compound & space group & case & functional & remark & result \\
\hline
Sr$_2$Au$_5$Al$_5$ & Pmmm & Hg$_{Al}$ defect (next to 3 Al and 5 Au), 1 out of 10 & TPSS & - & density of states N(E) averaged over approximately E$_F$ ± 0.4 eV 0.383 states/eV per atom \\
Ti$_7$VC$_2$N$_6$ & P1 & neutral Vac$_{Ti}$ defect (site 7 of 7), 32-atom host supercell & DFT (PBEsol) & - & density of states N(E) averaged over approximately E$_F$ ± 0.4 eV 0.368 states/eV per atom \\
Pd$_6$AuSn$_{12}$ & R$\bar{3}$ & neutral Au$_{Sn}$ defect (4-fold site), 38-atom host supercell & hybrid DFT (HSE06) & - & density of states N(E) averaged over approximately E$_F$ ± 0.4 eV 0.375 states/eV per atom \\
Lu$_5$Rh$_3$ & P6$_3$/mcm & neutral V$_{Lu}$ defect (3-fold site), 32-atom host supercell & HSEsol & - & density of states N(E) averaged over approximately E$_F$ ± 0.4 eV 0.494 states/eV per atom \\
HfMn4In & F-43m & Zr substituting for Hf, 1 in 4 & r2SCAN+rVV10 & - & density of states N(E) averaged over approximately E$_F$ ± 0.4 eV 0.603 states/eV per atom; spin polarisation near the Fermi level -4.87 %; total magnetization of the cell 52.04 Bohr magnetons; maximum local spin moment 3.628 Bohr magnetons \\
Ta$_3$MoVSe$_{10}$ & R3m & - & r2SCAN+rVV10 & - & density of states N(E) averaged over approximately E$_F$ ± 0.4 eV 0.316 states/eV per atom; maximum local spin moment 1.170 Bohr magnetons \\
Ti3RuPd4 & P4/mmm & - & r2SCAN+SOC & - & density of states N(E) averaged over approximately E$_F$ ± 0.4 eV 0.505 states/eV per atom \\
Hf$_4$NbC$_4$ & I4/m & Mo$_{Nb}$ defect, 1 out of 4 & DFT (r2SCAN) & - & density of states N(E) averaged over approximately E$_F$ ± 0.4 eV 0.388 states/eV per atom \\
ordered CaIr$_2$Ga$_{1.5}$Al$_{0.5}$ & P$\bar{4}$m2 & In$_{Ga}$ defect (4-fold site), 1 out of 12 & GAM & - & density of states N(E) averaged over approximately E$_F$ ± 0.4 eV 0.407 states/eV per atom \\
TiTaFeCo & F$\bar{4}$3m & neutral Ta$_{Co}$ defect, 32-atom host supercell & OFR2 & - & density of states N(E) averaged over approximately E$_F$ ± 0.4 eV 0.697 states/eV per atom; spin polarisation near the Fermi level 50.40 %; maximum local spin moment 1.218 Bohr magnetons \\
Ba2AgIn7 & C222 & Zn substituting for In (site 1 of 5), 1 in 21 & DFT (PBEsol) & - & density of states N(E) averaged over approximately E$_F$ ± 0.4 eV 0.388 states/eV per atom \\
Ti$_3$CuAg$_2$Al$_9$ & R3 & - & DFT (PBEsol) & - & density of states N(E) averaged over approximately E$_F$ ± 0.4 eV 0.605 states/eV per atom; formation energy referenced to the P3m1 phases of TiCuAl$_3$ and TiAgAl$_3$ 3.438 meV/atom \\
FeCo$_2$Pt & P4/mmm & - & DFT (r2SCAN) & - & density of states N(E) averaged over approximately E$_F$ ± 0.4 eV 0.715 states/eV per atom; spin polarisation near the Fermi level -62.86 %; maximum local spin moment 3.069 Bohr magnetons \\
cubic triniobium tin & - & Ta$_{Nb}$ defect, 1 out of 24 & hybrid DFT (HSE06) & doubtful: the cells may differ in a second way, such as a distortion that only some of them made, so their differences needn't come from the stated change & density of states N(E) averaged over approximately E$_F$ ± 0.4 eV 0.819 states/eV per atom \\
W$_3$FeB$_3$ & Cmcm & Mo$_{W}$ defect (15-fold site), 1 out of 18 & hybrid DFT (HSE06) & - & density of states N(E) averaged over approximately E$_F$ ± 0.4 eV 0.376 states/eV per atom \\
Pd$_5$Cu$_5$B$_2$ & F$\bar{4}$3m & neutral O$_{i}$ defect, 24-atom host supercell & hybrid DFT (HSE06) & - & density of states N(E) averaged over approximately E$_F$ ± 0.4 eV 0.239 states/eV per atom \\
BaAuCu & P$\bar{6}$m2 & Zn$_{Au}$ defect, 1 out of 8 & SG4 & doubtful & density of states N(E) averaged over approximately E$_F$ ± 0.4 eV 0.431 states/eV per atom \\
Sn$_2$TiS$_4$TeSe & Cm & - & DFT-LDA & - & density of states N(E) averaged over approximately E$_F$ ± 0.4 eV 0.222 states/eV per atom \\
ordered Ta$_{0.25}$Nb$_{0.75}$Pt$_3$ & Fmm2 & - & N12 & - & density of states N(E) averaged over approximately E$_F$ ± 0.4 eV 0.587 states/eV per atom \\
LaIrSbO$_6$ & P312 & - & r2SCAN+D3(BJ) & - & density of states N(E) averaged over approximately E$_F$ ± 0.4 eV 0.396 states/eV per atom; spin polarisation near the Fermi level -70.91 %; maximum local spin moment 0.538 Bohr magnetons \\
Ca$_4$MgAg$_3$ & P4/mmm & - & DFT (r2SCAN) & - & density of states N(E) averaged over approximately E$_F$ ± 0.4 eV 0.703 states/eV per atom \\
NbW3S2Se6 & Imm2 & Al substituting for W (next to 6 Se), 1 in 6 & SG4 & - & density of states N(E) averaged over approximately E$_F$ ± 0.4 eV 0.528 states/eV per atom \\
Nb$_7$Ru & I4/mmm & neutral V$_{Ru}$ defect, 32-atom host supercell & DFT (r2SCAN) & - & density of states N(E) averaged over approximately E$_F$ ± 0.4 eV 0.930 states/eV per atom \\
NbRu$_2$Al & Fm$\bar{3}$m & Co$_{Ru}$ defect, 1 out of 16 & DFT (r2SCAN) & doubtful & density of states N(E) averaged over approximately E$_F$ ± 0.4 eV 0.243 states/eV per atom \\
Cs$_2$AgPbCl$_6$ & I4/m & Br$_{Cl}$ defect (site 1 of 2), 1 out of 18 & optPBE-vdW & - & density of states N(E) averaged over approximately E$_F$ ± 0.4 eV 0.156 states/eV per atom \\
Ta2RhAl3 & P63/mmc & V substituting for Ta, 1 in 12 & DFT (PBEsol) & - & density of states N(E) averaged over approximately E$_F$ ± 0.4 eV 0.615 states/eV per atom \\
AuCu$_5$Sn$_3$Bi$_3$ & P3m1 & Ni$_{Cu}$ defect (site 1 of 5), 1 out of 15 & DFT (r2SCAN) & - & density of states N(E) averaged over approximately E$_F$ ± 0.4 eV 0.392 states/eV per atom \\
Cr & Pm-3n & - & DFT-LDA & - & density of states N(E) averaged over approximately E$_F$ ± 0.4 eV 0.816 states/eV per atom \\
Fe$_6$Co$_5$Pt & P$\bar{3}$m1 & Al$_{Fe}$ defect (next to 8 Co and 6 Fe), 1 out of 18 & DFT (PBEsol) & - & density of states N(E) averaged over approximately E$_F$ ± 0.4 eV 0.931 states/eV per atom; spin polarisation near the Fermi level -65.36 %; total magnetization of the cell 73.65 Bohr magnetons; maximum local spin moment 2.787 Bohr magnetons \\
Ti$_3$Rh$_2$Au & P4/mmm & - & DFT (PBEsol) & - & density of states N(E) averaged over approximately E$_F$ ± 0.4 eV 1.125 states/eV per atom; spin polarisation near the Fermi level 2.55 %; maximum local spin moment 0.355 Bohr magnetons \\
δ′-dititanium nitride & - & - & MS1 & - & density of states N(E) averaged over approximately E$_F$ ± 0.4 eV 0.448 states/eV per atom \\
YScAu2Ge2 & P3m1 & Ni substituting for Au (7-fold site), 1 in 8 & rev-vdW-DF2 & - & density of states N(E) averaged over approximately E$_F$ ± 0.4 eV 0.203 states/eV per atom \\